Compound  Symmetry  Method  Result
ZrBi2O5  C2  r2SCAN+rVV10  density 7.98 g/cm³; energy above competing phases 36 meV/atom; cohesive energy 5.40 eV/atom
CaMg3S4  I-42m  r2SCAN  density 2.04 g/cm³; cohesive energy 4.13 eV/atom
WRhYO6  P-31c  r2SCAN  density 7.51 g/cm³; energy above competing phases 202 meV/atom; cohesive energy 6.07 eV/atom
PtTi2Te4  P21/m  r2SCAN+rVV10  density 7.60 g/cm³; energy above competing phases 90 meV/atom; cohesive energy 4.42 eV/atom; states at Fermi level 0.49 per eV per atom